Calculated properties

## CaPS3 [C2/m], 2D form, 1 layer
MS-B86bl results
share of 589 nm light that the free film absorbs: 0.000 %
share of 193 nm light that the free film absorbs: 13.40 %

## Ta2Nb [P-3m1], (10-10) facet, 8.0 Å film
DFT (r2SCAN) results
share of 589 nm light that the free film absorbs: 19.27 %
share of 193 nm light that the free film absorbs: 15.53 %

## Zn2HfO4 [Pbam], (010) facet, 14.4 Å film
DFT (PBEsol) results
share of 589 nm light that the free film absorbs: 0.000 %
share of 193 nm light that the free film absorbs: 22.83 %

## mercury sulfide [Pmn21], (100) facet, 15.3 Å film
MVS results
share of 589 nm light that the free film absorbs: 1.387 %
share of 193 nm light that the free film absorbs: 25.24 %

## NbO2I [Pnma], 2D form, 2 layers
rev-vdW-DF2 results
share of 589 nm light that the free film absorbs: 6.727 %
share of 193 nm light that the free film absorbs: 21.52 %

## ScAgSn [P-6m2], (11-20) facet, 7.0 Å film
DFT (r2SCAN) results
share of 589 nm light that the free film absorbs: 11.83 %
share of 193 nm light that the free film absorbs: 8.211 %

## PbSnO3 [C2/m], (100) surface, 12.5 Å film
DFT (r2SCAN) results
share of 589 nm light that the free film absorbs: 0.000 %
share of 193 nm light that the free film absorbs: 16.07 %

## PtS2 [P63mc], sheet, 1 layer
sX-LDA results
share of 589 nm light that the free film absorbs: 0.147 %
share of 193 nm light that the free film absorbs: 3.565 %

## AlB3N2P2 [Cm], 2D form, 1 layer
GW (G0W0 from PBEsol) results
share of 589 nm light that the free film absorbs: 0.000 %
share of 193 nm light that the free film absorbs: 15.27 %

## cadmium oxide [Fm-3m], (001) facet, 7.1 Å film
DFT (PBEsol) results
share of 589 nm light that the free film absorbs: 2.873 %
share of 193 nm light that the free film absorbs: 6.375 %

## GaN, (110) film, about 8 Å thick, with Sc for the outermost Ga
DFT (r2SCAN) results
share of 589 nm light that the free film absorbs: 1.976 %
share of 193 nm light that the free film absorbs: 17.28 %

## Ga3NP2 [I-4m2], (100) facet, 5.5 Å film
hybrid DFT (HSE06) results
share of 589 nm light that the free film absorbs: 1.314 %
share of 193 nm light that the free film absorbs: 14.79 %

## LiCaSb [Pnma], (001) facet, 12.3 Å film
HSE12 results
share of 589 nm light that the free film absorbs: 7.327 %
share of 193 nm light that the free film absorbs: 15.43 %

## boron monoselenide [R-3m], 2D form, 1 layer
HSE06+D3(BJ) results
share of 589 nm light that the free film absorbs: 0.000 %
share of 193 nm light that the free film absorbs: 30.50 %

## SiN2 [Pa-3], (001) facet, 4.4 Å film
hybrid DFT (HSE06) results
share of 589 nm light that the free film absorbs: 0.000 %
share of 193 nm light that the free film absorbs: 3.465 %

## Rb2AuCuTe2, (100) film, about 8 Å thick (on the ordered crystal's own axes)
DFT (PBEsol) results
remark: doubtful
share of 589 nm light that the free film absorbs: 2.588 %